Computed values

We ran PET-MAD-S 1.6 (machine-learned potential) on SrCaLi2P2 in P-3m1 and found that its G_VRH is 40.04 GPa, its Hill Young's modulus EH is 93.98 GPa, its single-crystal elastic constant C11 is 114.1 GPa, its single-crystal elastic constant C12 is 21.39 GPa, its single-crystal elastic constant C13 is 24.85 GPa and its single-crystal elastic constant C33 is 70.69 GPa.

When ZrPtNi4 in F-43m is calculated with MACE-MPA-0 (machine-learned potential), the average volume per atom is 13.2 Å^3/atom.

We ran r²SCAN on hexagonal V4ZnAlN2 in P-6m2 and found that its e-ph resistivity at 300 K (I ∥ ab) is 27.55 μΩ·cm, its phonon-limited resistivity along the c axis at 300 K is 68.26 μΩ·cm, its total EPC strength λ is 0.412 and its mean free path of electrons at 300 K is 3.924 nm.

When orthorhombic CaAlGaPo4 in I222 is calculated with HISS, the lowest optical phonon frequency at Γ (imaginary shown as negative) is 34.18 cm-1.

When tetragonal Ag4CuAu3Sb4 in I-42m is calculated with HISS, the calculated bandgap energy is 0.00 eV.

When trigonal Mg5ZnS2Te4 in P3m1 is calculated with PBEsol, the single-crystal elastic constant C13 is 28.29 GPa, the single-crystal elastic constant C33 is 74.97 GPa, the single-crystal elastic constant C44 is 10.72 GPa, the Poisson's ratio (Voigt–Reuss–Hill average) is 0.349, the vL (polycrystal) is 4.100 km s⁻¹ and the speed of sound (shear waves, polycrystal) is 1.972 km s⁻¹.

We ran HISS on orthorhombic Cu2GeS2Se in Imm2 ((001)-plane biaxial strain: -0.5%) and found that its average volume per atom is 19.4 Å^3/atom.

We ran r²SCAN on NaLi2F3 in I4/mmm and found that its ρ_calc is 2.493 g/cm³, its mean nearest-neighbor separation is 1.976 Å, its lattice constant a is 3.624 Å, its unit cell dimension c is 9.524 Å and its mean Na-site bond distance (CN = 22) is 2.966 Å.

We ran HSE06 on orthorhombic Ga5AlN6 in Cmmm ((001)-plane biaxial strain: -2%) and found that its calculated Eg (direct) is 2.993 eV.

When orthorhombic TiZr2N in Immm is calculated with r²SCAN, the formation energy is -1.05 eV atom⁻¹.

When monoclinic B2BrI5 in Pm (6 GPa) is calculated with PET-OMat-S+D3(BJ) (machine-learned potential), the average volume per atom is 27.1 Å^3/atom.

We ran PBEsol on cubic MgHg3Te4 in P-43m (remark: doubtful) and found that its average lattice thermal conductivity of the isotopically pure crystal at 300 K is 1.107 W/(m K).

When monoclinic Hf2ZrIr6Pt3 in C2/m is calculated with LDA, the calculated bandgap energy is 0.00 eV.

When trigonal Be3Zn3S5Se in P3m1 is calculated with PBEsol, the calculated bandgap energy is 1.91 eV.

When hexagonal KLiSe in P-6m2 (at the lattice parameters of KLiS) is calculated with r²SCAN, the calculated Eg (direct) is 3.025 eV.

When monoclinic TiVN2 in C2/m is calculated with PBEsol, the average volume per atom is 8.8 Å^3/atom.

When monoclinic Ga2AlP2As in Cm (under uniaxial strain of +1.6% in the [100] direction) is calculated with PBEsol (remark: doubtful), the mean electronic dielectric constant ε∞ is 10.62 and the direction-averaged n(0) is 3.260.

We ran HSE06+D3(BJ) on monoclinic Ti3S2O4 in C2/m and found that its average volume per atom is 14.4 Å^3/atom.

We ran r²SCAN on ZrSiNbN3 in P3m1 (remark: without LO-TO splitting) and found that its ω_max(Γ) is 731 cm-1.

When orthorhombic CoPdAgIn in Pmmm (+1.5% shear deformation between [001] and [010]) is calculated with PBEsol+DMFT, the largest local d moment surviving at long times in the paramagnet is 1.642 μ_B, the largest instantaneous d-shell magnetic moment is 1.859 μ_B and the mass enhancement m*/m is 7.551.

When trigonal HfZrTiO6 in P3m1 is calculated with r2SCAN+D3(BJ), the lowest optical phonon frequency at Γ (imaginary shown as negative) is -233.6 cm-1.

When tetragonal ZrRhAg2 in I4/mmm is calculated with r²SCAN, the calculated bandgap energy is 0.00 eV.

When orthorhombic Cd2ZrO4 in Imma is calculated with PBEsol, the calculated Eg (direct) is 1.889 eV.

When orthorhombic Y2Ru2Zn in Immm (+2.4% shear deformation between [010] and [100]) is calculated with r²SCAN, the density of states within about 0.2 eV of the Fermi energy is 0.810 states/eV per atom, the energy relative to the unstrained structure is 1.524 meV atom⁻¹ and the τ_shear is 1.044 GPa.

When rhombohedral Tl2Ga2AlSb5 in R3m is calculated with PBEsol, the calculated bandgap energy is 0.00 eV.

We ran PET-OMat-S+D3(BJ) (machine-learned potential) on Cu2ZnSiSSe3 in Cm (+1.6% biaxial strain in the (001) plane) and found that its lowest optical phonon frequency at Γ (imaginary shown as negative) is 57.37 cm-1.

We ran MACE-MPA-0 (machine-learned potential) on Ta3NbAu in Cm and found that its speed of sound (shear waves, polycrystal) is 1.804 km s⁻¹ and its θD from the mean sound velocity is 231.3 K.

When orthorhombic RuGa2 in Fddd (1.5 GPa) is calculated with PBEsol (remark: doubtful: the gap is so narrow that the bands may be crossed or inverted), the calculated Eg (direct) is 1.005 eV.

We ran r²SCAN on Mg2Cu3S4Te in R3m (+3% uniaxial strain along [0001]) and found that its average lateral strain is -0.813 %.

We ran PBEsol+D3 on trigonal HgMg3Se3Te in P3m1 ((11-20) plane strained biaxially by +2.4%, remaining dimensions unchanged) and found that its energy relative to the unstrained structure is 10.46 meV atom⁻¹ and its avg. in-plane stress (+ = tension) is 2.325 GPa.

We ran r²SCAN on orthorhombic HZnOF in Pnma (+4.5% shear deformation between [100] and [010]) and found that its lowest optical phonon frequency at Γ (imaginary shown as negative) is 69.35 cm-1.

When orthorhombic Ba3SSe2 in Immm is calculated with GW (G0W0 from r2SCAN), the calculated bandgap energy is 3.36 eV.